DFT results

Br1 I1 Mg1 (space group R3m, No. 160)
functional: r²SCAN's bands with HSE06's correction to the gap (with spin-orbit coupling)
calculated E_gap with SO coupling: 3.88 eV